| Compound | Symmetry | System | Functional | Result |
|---|---|---|---|---|
| second transition state in the aqueous cleavage of the In-O bond of In(OH)2(H2O)-OIn(OH)2(H2O) (a cluster model of In2O3) by H2O2 (keeping its O-O bond) | - | 3 further explicit waters, etchant at 1 mol/L, a path on which the metal first binds the new group; at this point: 2 H transfers | ωB97M-V/SMD//B3LYP-D4 | WBI(In–O_leaving) 0.37; charge of the central In in Knizia's intrinsic atomic orbital scheme 1.57 e; IAO atomic charge on the departing O atom -0.90 e |
| monoclinic HfO2 | P21/c | manganese-on-hafnium substitution, -1 charge state, S = 2, near-C1 symmetry | DD-PBE0 on HSE06 geometries | total spin population on the Hf atoms 0.03 electrons; total spin population on the Mn atoms 3.83 electrons; total spin population on the O atoms 0.13 electrons |